DFT results

The reaction O-H* + O-SiCl3* → (O)2SiCl2* + HCl (later ligand exchange; following O-H* + SiCl4 → O-SiCl3* + HCl; the grafted Si is bonded to one O of the surface) on hydroxylated α-Al2O3(0001), with 15.3 bridging OH per nm² (1.37 nm² cell) was studied in transition-state theory on rev-vdW-DF2//r2SCAN+rVV10 (remark: r2SCAN+rVV10 missed its lab check on barriers; the products lie above the transition state), where its decadic logarithm of the kinetic constant for passing over the barrier, k in s⁻¹, at 100 °C equals 5.7, its decadic logarithm of the kinetic constant for passing over the barrier, k in s⁻¹, at 200 °C equals 7.0, its decadic logarithm of the kinetic constant for passing over the barrier, k in s⁻¹, at 300 °C equals 7.8 and its decadic logarithm of the kinetic constant for passing over the barrier, k in s⁻¹, at 400 °C equals 8.4. The etch step (*O)2SiF2 + HF(g) + NH3(g) → (*O)SiF3 + *OH + NH3(g) (HF breaking the Si-O back bond, with NH3 as the proton's relay; once the site has reacted with 1 HF) on amorphous SiO2 with 4.1 OH per nm² (at a site where one Si atom starts bonded to F at 1.57, F at 1.58, O at 1.59, O at 1.61 Å, 1.45 nm² cell) was studied in transition-state theory on rev-vdW-DF2//r2SCAN+rVV10 (remark: r2SCAN+rVV10 missed its lab check on barriers; a higher saddle may lie on the way; one patch of a glass that a learned potential made; one site of one small amorphous model; the products lie above the transition state; the surface is metastable, as it has a lower form), where its log10 of the rate constant (s⁻¹) from the adsorbed state at 25 °C equals 1.4, its log10 of the rate constant (s⁻¹) from the adsorbed state at 250 °C equals 6.1 and its log10 of the rate constant (s⁻¹) from the adsorbed state at 600 °C equals 8.6. Within transition-state theory on RPBE//r2SCAN+rVV10, the etch step Cl2(g) → Cl (on 1 As) + Cl (on 1 Ga) (Cl2 breaking its Cl-Cl bond) on bare GaAs(110) (1.35 nm² cell) (remark: not checked against measurements; a barrierless path may exist) is found to have a lg k from the beginning of the path, k in s⁻¹, at 25 °C of 10.2 and a lg k from the beginning of the path, k in s⁻¹, at 250 °C of 11.2. The reaction SiH4(g) → SiH3* + H* (dissociative adsorption) at the two atoms of the upper terrace's last dimer (bare Si and bare Si) on clean Si(001)-2x1, rebonded SB-stepped (4.73 nm² cell) was studied in transition-state theory on HSE06-D3(BJ)//r2SCAN+rVV10 (remark: r2SCAN+rVV10 missed its lab check on barriers; the steps were kept buckled, though a level form with spins is lower in some methods), where its log10 of the rate constant in s⁻¹ from the adsorbed state at 800 °C equals 9.9 and its log10 of the rate constant in s⁻¹ from the adsorbed state at 1000 °C equals 10.2. The reaction Be (adatom) + In (top layer) → Be (top layer) + In (adatom) (an adatom's exchange into the top layer) on InN(10-10) clean surface (1.61 nm² cell) was studied in transition-state theory on RPBE//r2SCAN+rVV10 (remark: not checked against measurements; a carrier lies partly on the slab's underside), where its decadic logarithm of the kinetic constant for passing over the barrier, k in s⁻¹, at 400 °C equals 7.0, its decadic logarithm of the kinetic constant for passing over the barrier, k in s⁻¹, at 550 °C equals 8.1 and its decadic logarithm of the kinetic constant for passing over the barrier, k in s⁻¹, at 700 °C equals 8.9. The reaction N-H* + Si2Cl6 → N-Si(SiCl3)Cl2* + HCl (first ligand exchange; SiCl3 = trichlorosilyl) on β-Si3N4(0001) with 6.0 NH2 and 6.0 NH per nm² (1.50 nm² cell) was studied in transition-state theory on HSE06-D3(BJ)//r2SCAN+rVV10 (remark: r2SCAN+rVV10 missed its lab check on barriers), where its log10 of the rate constant in s⁻¹ from the adsorbed state at 300 °C equals 7.7 and its log10 of the rate constant in s⁻¹ from the adsorbed state at 400 °C equals 8.5. The ligand transfer O* + SOCl2 → O-SOCl* + Cl*, which hands Cl to a top Sn atom (originally bonded to 5 O) on (110)-oriented rutile SnO2 with a bare surface (1.29 nm² cell) was studied in transition-state theory on ωB97M-V//r2SCAN+rVV10 (remark: not checked against measurements; a barrierless path may exist; a lower path may exist; sensitive to the slab's thickness), where its log10 of the rate constant (s⁻¹) from the adsorbed state at 150 °C equals 10.9, its log10 of the rate constant (s⁻¹) from the adsorbed state at 250 °C equals 11.2 and its log10 of the rate constant (s⁻¹) from the adsorbed state at 350 °C equals 11.4. Within transition-state theory on r2SCAN+rVV10, the ligand transfer F* + HCl → Cl* + HF, which hands Cl to a top Al atom (originally bonded to 5 F) on α-AlF3(11-20) (1.39 nm² cell) (remark: this method missed its lab check on barriers; a lower path may exist; the products lie above the transition state) is found to have a log10 of the rate constant (s⁻¹) from the adsorbed state at 150 °C of 8.1, a log10 of the rate constant (s⁻¹) from the adsorbed state at 250 °C of 9.1 and a log10 of the rate constant (s⁻¹) from the adsorbed state at 350 °C of 9.7. Within transition-state theory on HSE06-D3(BJ)//r2SCAN+rVV10, the reaction O-H* + (O)2Hf(NMe2)2* → (O)3Hf(NMe2)* + HNMe2 (later ligand exchange; following O-H* + Hf(NMe2)4 → O-Hf(NMe2)3* + HNMe2 and then O-H* + O-Hf(NMe2)3* → (O)2Hf(NMe2)2* + HNMe2; the grafted Hf is bonded to four O of the surface) on hydroxylated monoclinic HfO2(-111), with 2.3 terminal OH and 2.3 bridging OH per nm² (1.31 nm² cell) (remark: r2SCAN+rVV10 missed its lab check on barriers; may be largely strain; the products lie above the transition state) is found to have a log10[k(100 °C)/s⁻¹], starting from the first state of the path of 3.6, a log10[k(200 °C)/s⁻¹], starting from the first state of the path of 5.5, a log10[k(300 °C)/s⁻¹], starting from the first state of the path of 6.7 and a log10[k(400 °C)/s⁻¹], starting from the first state of the path of 7.5. The reaction SiH2Cl* → SiHCl* + H* (decomposition of an adsorbed fragment; the group's H moves to a surface Si atom that is three or more bonds from its site, and its Si atom bonds to a surface Si atom that is two bonds from its site) at the two atoms of one dimer (Si-SiH2Cl and Si-Cl) on otherwise bare Si(001)-2×1 with one P atom in the nearest like top site that isn't bonded to the site (2.36 nm² cell) was studied in transition-state theory on r2SCAN+rVV10 (remark: this method missed its lab check on barriers; a bare dimer is flat rather than buckled in some state; a lower path may exist; its electronic state is in doubt), where its decadic logarithm of the kinetic constant for passing over the barrier, k in s⁻¹, at 400 °C equals 6.7, its decadic logarithm of the kinetic constant for passing over the barrier, k in s⁻¹, at 600 °C equals 8.1, its decadic logarithm of the kinetic constant for passing over the barrier, k in s⁻¹, at 800 °C equals 9.0 and its decadic logarithm of the kinetic constant for passing over the barrier, k in s⁻¹, at 1000 °C equals 9.6. Within transition-state theory on r2SCAN+rVV10, the reaction aniline → NHPh* + H* (dissociative adsorption) on unpassivated Cu(111) surface (0.88 nm² cell) (remark: this method missed its lab check on barriers) is found to have a log10 of the rate constant in s⁻¹ from the adsorbed state at 400 °C of 5.2. Within transition-state theory on r2SCAN+rVV10, the reaction H2S → SH* + H* (dissociative adsorption) on O-precovered Ru(0001) (0.25 ML, hcp hollows, 2×2 overlayer) (1.01 nm² cell) (remark: this method missed its lab check on barriers) is found to have a log10 of the rate constant in s⁻¹ from the adsorbed state at 100 °C of 8.2, a log10 of the rate constant in s⁻¹ from the adsorbed state at 200 °C of 9.2, a log10 of the rate constant in s⁻¹ from the adsorbed state at 300 °C of 9.8 and a log10 of the rate constant in s⁻¹ from the adsorbed state at 400 °C of 10.3. Within transition-state theory on r2SCAN+rVV10, the reaction C (second layer) + Si (top layer) → C (top layer) + Si (second layer) (direct exchange between the top two layers; the two bonded atoms swap places directly, with no adatom or vacancy to help) on H-terminated Si(001)-(2×1) under +1.5% biaxial strain (2.44 nm² cell) (remark: not checked against measurements) is found to have a decadic logarithm of the kinetic constant for passing over the barrier, k in s⁻¹, at 400 °C of -8.3, a decadic logarithm of the kinetic constant for passing over the barrier, k in s⁻¹, at 600 °C of -3.3, a decadic logarithm of the kinetic constant for passing over the barrier, k in s⁻¹, at 800 °C of -0.1 and a decadic logarithm of the kinetic constant for passing over the barrier, k in s⁻¹, at 1000 °C of 2.0. The reaction N-H* + WF6 → N-WF5* + HF (first ligand exchange) on AlN(10-10), with one NH2 on each top Al and one H on each top N (0.93 nm² cell) was studied in transition-state theory on HSE06-D3(BJ)//r2SCAN+rVV10 (remark: r2SCAN+rVV10 missed its lab check on barriers; other bonds change too), where its log10 of the rate constant in s⁻¹ from the adsorbed state at 100 °C equals 3.0, its log10 of the rate constant in s⁻¹ from the adsorbed state at 200 °C equals 5.2, its log10 of the rate constant in s⁻¹ from the adsorbed state at 300 °C equals 6.6 and its log10 of the rate constant in s⁻¹ from the adsorbed state at 400 °C equals 7.6. The reaction OH* + H* → O* + H2(g) (elimination from an adsorbed fragment; the group's H leaves with the other site's H) at two neighbouring top atoms (Ga-OH and Ga-H) on H-passivated GaN(0001), except at the reaction site (H on three top atoms in four, 1.05 nm² cell) was studied in transition-state theory on RPBE//r2SCAN+rVV10 (remark: not checked against measurements; the surface rearranged as it relaxed), where its decadic logarithm of the kinetic constant for passing over the barrier, k in s⁻¹, at 700 °C equals 4.9, its decadic logarithm of the kinetic constant for passing over the barrier, k in s⁻¹, at 900 °C equals 6.1 and its decadic logarithm of the kinetic constant for passing over the barrier, k in s⁻¹, at 1100 °C equals 7.0. The reaction Ga (adatom) + Al (top layer) → Ga (top layer) + Al (adatom) (an adatom's exchange into the top layer) on AlN(11-20) clean surface (1.07 nm² cell) was studied in transition-state theory on RPBE//r2SCAN+rVV10 (remark: not checked against measurements), where its decadic logarithm of the kinetic constant for passing over the barrier, k in s⁻¹, at 1100 °C equals 3.1, its decadic logarithm of the kinetic constant for passing over the barrier, k in s⁻¹, at 1350 °C equals 4.6 and its decadic logarithm of the kinetic constant for passing over the barrier, k in s⁻¹, at 1600 °C equals 5.7. The reaction Mg(C5H5)2(g) + H* → MgC5H5* + C5H6(g) (exchange with a surface group; the molecule's C atom bonds to the surface group's H atom, and the rest of the molecule stays on the surface) at a surface P atom on H-covered In0.5Ga0.5P(001)-2×2 (one H on each dimer, 1.28 nm² cell) was studied in transition-state theory on HSE06-D3(BJ)//r2SCAN+rVV10 (remark: not checked against measurements; one random arrangement of the alloy; the products lie above the transition state), where its log10 of the rate constant in s⁻¹ from the adsorbed state at 400 °C equals 7.8, its log10 of the rate constant in s⁻¹ from the adsorbed state at 550 °C equals 8.8 and its log10 of the rate constant in s⁻¹ from the adsorbed state at 700 °C equals 9.4. Within transition-state theory on HSE06-D3(BJ)//r2SCAN+rVV10 with a ωB97M-V cluster correction, the reaction H* + H* → H2(g) (recombinative desorption) at the two atoms of one dimer (Si-H and Sn-H) on H-terminated Si(001)-(2×1) (2.36 nm² cell) (remark: r2SCAN+rVV10 missed its lab check on barriers; a higher saddle may lie on the way; the surface rearranged as it relaxed) is found to have a decadic logarithm of the kinetic constant for passing over the barrier, k in s⁻¹, at 400 °C of -1.8, a decadic logarithm of the kinetic constant for passing over the barrier, k in s⁻¹, at 600 °C of 1.7, a decadic logarithm of the kinetic constant for passing over the barrier, k in s⁻¹, at 800 °C of 3.9 and a decadic logarithm of the kinetic constant for passing over the barrier, k in s⁻¹, at 1000 °C of 5.4. Within transition-state theory on RPBE//r2SCAN+rVV10, the reaction H* + H* → H2(g) (recombinative desorption) at the two atoms of one dimer (Ga-H and P-H) on otherwise clean mixed-dimer GaP(001)-(2×4) surface (2.36 nm² cell) (remark: r2SCAN+rVV10 missed its lab check on barriers; a higher saddle may lie on the way; the surface rearranged as it relaxed) is found to have a decadic logarithm of the kinetic constant for passing over the barrier, k in s⁻¹, at 400 °C of 3.7, a decadic logarithm of the kinetic constant for passing over the barrier, k in s⁻¹, at 550 °C of 5.4 and a decadic logarithm of the kinetic constant for passing over the barrier, k in s⁻¹, at 700 °C of 6.6. The reaction H* + H* → H2(g) (recombinative desorption) at the two atoms of one dimer (Si-H and Si-H) on H-passivated Si0.75Ge0.25(001)-(2×1) strained to the Si lattice constant (−1.0%) (2.36 nm² cell) was studied in transition-state theory on ωB97M-V//r2SCAN+rVV10 with a CCSD(T) cluster correction (remark: r2SCAN+rVV10 missed its lab check on barriers; one random arrangement of the alloy), where its decadic logarithm of the kinetic constant for passing over the barrier, k in s⁻¹, at 400 °C equals -8.0, its decadic logarithm of the kinetic constant for passing over the barrier, k in s⁻¹, at 600 °C equals -3.1, its decadic logarithm of the kinetic constant for passing over the barrier, k in s⁻¹, at 800 °C equals 0.0 and its decadic logarithm of the kinetic constant for passing over the barrier, k in s⁻¹, at 1000 °C equals 2.1. Within transition-state theory on r2SCAN+rVV10, the reaction MoO2Cl* → MoO2* + Cl* (further dissociation; following MoO2Cl2 → MoO2Cl* + Cl*; the grafted Mo is bonded to three Pt of the surface) on unpassivated Pt(111) surface (1.07 nm² cell) (remark: not checked against measurements; its electronic state is in doubt) is found to have a decadic logarithm of the kinetic constant for passing over the barrier, k in s⁻¹, at 100 °C of 3.4, a decadic logarithm of the kinetic constant for passing over the barrier, k in s⁻¹, at 200 °C of 5.4, a decadic logarithm of the kinetic constant for passing over the barrier, k in s⁻¹, at 300 °C of 6.7 and a decadic logarithm of the kinetic constant for passing over the barrier, k in s⁻¹, at 400 °C of 7.6. The reaction Mg (adatom) + Al (top layer) → Mg (top layer) + Al (adatom) (an adatom's exchange into the top layer) on AlAs(110) clean surface (1.36 nm² cell) was studied in transition-state theory on rev-vdW-DF2//r2SCAN+rVV10 (remark: not checked against measurements; its electronic state is in doubt), where its decadic logarithm of the kinetic constant for passing over the barrier, k in s⁻¹, at 400 °C equals -0.9, its decadic logarithm of the kinetic constant for passing over the barrier, k in s⁻¹, at 550 °C equals 1.6 and its decadic logarithm of the kinetic constant for passing over the barrier, k in s⁻¹, at 700 °C equals 3.3. Within transition-state theory on r2SCAN+rVV10, the ligand transfer O* + COCl2 → O-COCl* + Cl*, which hands Cl to a top Zn atom (originally bonded to 3 O) on bare wurtzite ZnO(10-10) (1.34 nm² cell) (remark: not checked against measurements) is found to have a log10 of the rate constant (s⁻¹) from the adsorbed state at 150 °C of 11.5, a log10 of the rate constant (s⁻¹) from the adsorbed state at 250 °C of 11.6 and a log10 of the rate constant (s⁻¹) from the adsorbed state at 350 °C of 11.7. The etch step *AgCl + *Cl → AgCl2(g) (the Ag is an adatom, and takes Cl from the terrace) on Ag(111) with a terrace Cl density of 0.9 per nm² (1.15 nm² cell) was studied in transition-state theory on r2SCAN+rVV10 (remark: not checked against measurements; the products lie above the transition state; the saddle may be that of another motion), where its decimal logarithm of the rate constant for surmounting the barrier (s⁻¹) at T = 25 °C equals 11.4, its decimal logarithm of the rate constant for surmounting the barrier (s⁻¹) at T = 250 °C equals 11.9 and its decimal logarithm of the rate constant for surmounting the barrier (s⁻¹) at T = 600 °C equals 12.1. The reaction Cl* + H* → HCl(g) (recombinative desorption) at neighbouring atoms of two dimers in one row (Si-Cl and Si-H) on H-terminated Si(001)-(2×1) apart from the reaction site, with one subsurface Ge atom directly below the reaction site (2.36 nm² cell) was studied in transition-state theory on r2SCAN+rVV10 (remark: this method missed its lab check on barriers; the products lie above the transition state), where its decadic logarithm of the kinetic constant for passing over the barrier, k in s⁻¹, at 400 °C equals -8.2, its decadic logarithm of the kinetic constant for passing over the barrier, k in s⁻¹, at 600 °C equals -3.1, its decadic logarithm of the kinetic constant for passing over the barrier, k in s⁻¹, at 800 °C equals 0.1 and its decadic logarithm of the kinetic constant for passing over the barrier, k in s⁻¹, at 1000 °C equals 2.3. Within transition-state theory on HSE06-D3(BJ)//r2SCAN+rVV10, the reaction O-H* + O-Zr(C5H5)(NMe2)2* → (O)2Zr(C5H5)(NMe2)* + HNMe2 (later ligand exchange; following O-H* + ZrCp(NMe2)3 → O-Zr(C5H5)(NMe2)2* + HNMe2; the grafted Zr is bonded to two O of the surface) on hydroxylated monoclinic ZrO2(-111) with 4.5 bridging OH/nm² (1.33 nm² cell) (remark: r2SCAN+rVV10 missed its lab check on barriers; a higher saddle may lie on the way; may be largely strain) is found to have a decadic logarithm of the kinetic constant for passing over the barrier, k in s⁻¹, at 100 °C of 4.3, a decadic logarithm of the kinetic constant for passing over the barrier, k in s⁻¹, at 200 °C of 6.2, a decadic logarithm of the kinetic constant for passing over the barrier, k in s⁻¹, at 300 °C of 7.4 and a decadic logarithm of the kinetic constant for passing over the barrier, k in s⁻¹, at 400 °C of 8.3. Within transition-state theory on HSE06-D3(BJ)//r2SCAN+rVV10, the reaction HfCl4 → HfCl3* + Cl* (dissociative adsorption) on Cu2O(111) clean surface (1.24 nm² cell) (remark: r2SCAN+rVV10 missed its lab check on barriers; the reference surface relaxed to a lower form) is found to have a log10 of the rate constant in s⁻¹ from the adsorbed state at 100 °C of 7.2, a log10 of the rate constant in s⁻¹ from the adsorbed state at 200 °C of 8.5, a log10 of the rate constant in s⁻¹ from the adsorbed state at 300 °C of 9.4 and a log10 of the rate constant in s⁻¹ from the adsorbed state at 400 °C of 10.0. Within transition-state theory on ωB97M-V//r2SCAN+rVV10, the ligand transfer O* + NbF5 → O-NbF4* + F*, which hands F to a top Ti atom (originally bonded to 5 O) on bare anatase TiO2(101) surface (1.55 nm² cell) (remark: not checked against measurements; a higher saddle may lie on the way) is found to have a log10 of the rate constant (s⁻¹) from the adsorbed state at 150 °C of 6.9, a log10 of the rate constant (s⁻¹) from the adsorbed state at 250 °C of 8.0 and a log10 of the rate constant (s⁻¹) from the adsorbed state at 350 °C of 8.7. The reaction O-H* + ZnMe2 → O-ZnMe* + CH4 (first ligand exchange) on hydroxylated bixbyite In2O3(111), with 3.4 bridging OH per nm² (1.78 nm² cell) was studied in transition-state theory on ωB97M-V//r2SCAN+rVV10 (remark: r2SCAN+rVV10 missed its lab check on barriers), where its base-10 logarithm of the rate constant (s⁻¹) at 400 °C, with an intermediate as the initial state equals 6.2. Within transition-state theory on rev-vdW-DF2//r2SCAN+rVV10, the etch step *ReF + *F → ReF2(g) (the Re is an adatom, and takes F from the terrace) on Re(0001) with 3.8 F per nm² on its terrace (1.05 nm² cell) (remark: not checked against measurements; the products lie above the transition state) is found to have a decimal logarithm of the rate constant for surmounting the barrier (s⁻¹) at T = 25 °C of 4.4, a decimal logarithm of the rate constant for surmounting the barrier (s⁻¹) at T = 250 °C of 8.1 and a decimal logarithm of the rate constant for surmounting the barrier (s⁻¹) at T = 600 °C of 10.0. Within transition-state theory on RPBE//r2SCAN+rVV10, the reaction F* + H* → HF (ligand's removal by adsorbed hydrogen; following HF → F* + H*) on unpassivated Mo(110) surface (1.12 nm² cell) (remark: not checked against measurements; the products lie above the transition state) is found to have a decadic logarithm of the kinetic constant for passing over the barrier, k in s⁻¹, at 100 °C of -7.6, a decadic logarithm of the kinetic constant for passing over the barrier, k in s⁻¹, at 200 °C of -3.0, a decadic logarithm of the kinetic constant for passing over the barrier, k in s⁻¹, at 300 °C of -0.1 and a decadic logarithm of the kinetic constant for passing over the barrier, k in s⁻¹, at 400 °C of 2.0. The etch step *IrF3 + *F → IrF4(g) (the Ir is an adatom, and takes F from the terrace) on Ir(111) with a terrace F density of 1.0 per nm² (1.02 nm² cell) was studied in transition-state theory on RPBE//r2SCAN+rVV10 (remark: not checked against measurements; a higher saddle may lie on the way; a structure isn't fully relaxed; the products lie above the transition state), where its decimal logarithm of the rate constant for surmounting the barrier (s⁻¹) at T = 25 °C equals -1.7, its decimal logarithm of the rate constant for surmounting the barrier (s⁻¹) at T = 250 °C equals 4.4 and its decimal logarithm of the rate constant for surmounting the barrier (s⁻¹) at T = 600 °C equals 7.6.